| compound | symmetry | case | method | remark | result |
|---|---|---|---|---|---|
| orthorhombic BaPdBi2 | Cmcm | - | WC | - | computed energy gap 0.0 eV |
| monoclinic Ag3TlGa2Se6 | C2/m | - | DFT-HSE06 | doubtful: it includes the strain energy of another functional's geometry | ΔEf -0.3 eV atom⁻¹ |
| InAl4N2As3 | R3m | - | SevenNet-0 (machine-learned potential) | - | volume per atom 19 Å^3/atom |
| cubic NbIrCoCu | F-43m | - | DFT-HSE06 | doubtful: it includes the strain energy of another functional's geometry | ΔEf -0.1 eV atom⁻¹ |
| tetragonal Pt5NiGeSi2 | I-4m2 | - | DFT-PBEsol | - | DOS within ~0.2 eV of EF 0.314 states/eV per atom |
| triclinic MgHgZn2TeSe3 | P1 | - | DFT-r2SCAN | - | computed energy gap 1.3 eV |
| tetragonal VCr7 | I4/mmm | P = 2 GPa | DFT-r2SCAN | - | lattice constant a 4.011 Å; unit-cell parameter c 11.37 Å; density ρ 7.531 g/cm3; mean nearest-neighbour distance 2.452 Å; distance from vanadium to the closest atom in its first coordination shell 2.467 Å; maximum distance from V to its first-shell neighbors 2.467 Å |
| tetragonal Rb2ZnGeSe4 | P4/nbm | - | DFT-r2SCAN | - | conduction-band effective mass 0.54 m0 |